Task: estimate the r²SCAN+DMFT at 1000 K, paramagnetic result for pyrochlore Lu2V2O7 (double counting: following, kelvin: 1000).
Answer: maximum persistent local magnetic moment along one axis in the paramagnetic state (DMFT) 0.98 Bohr magnetons

Task: estimate the r²SCAN+DMFT at 600 K, paramagnetic result for Mn4OF6 (P42/nmc) (double counting: following, kelvin: 600).
Answer: maximum persistent local magnetic moment along one axis in the paramagnetic state (DMFT) 4.91 Bohr magnetons and largest equal-time local moment ⟨m_z²⟩^(1/2) from dynamical mean-field theory (DMFT) 4.92 Bohr magnetons

Task: estimate the r²SCAN+DMFT at 600 K, paramagnetic result for Ca3Ni2O7 (Cmc2_1) (double counting: following, kelvin: 600).
Answer: maximum persistent local magnetic moment along one axis in the paramagnetic state (DMFT) 0.04 Bohr magnetons and largest equal-time local moment ⟨m_z²⟩^(1/2) from dynamical mean-field theory (DMFT) 1.18 Bohr magnetons

Task: estimate the r²SCAN+DMFT at 600 K, paramagnetic result for Rb2NiAuO4 (Amm2) (double counting: following, kelvin: 600).
Answer: maximum persistent local magnetic moment along one axis in the paramagnetic state (DMFT) 1.04 Bohr magnetons and largest equal-time local moment ⟨m_z²⟩^(1/2) from dynamical mean-field theory (DMFT) 1.32 Bohr magnetons

Task: estimate the r²SCAN+DMFT at 600 K, paramagnetic result for SrV2O5 (Pmmn) (double counting: following, kelvin: 600).
Answer: maximum persistent local magnetic moment along one axis in the paramagnetic state (DMFT) 0.99 Bohr magnetons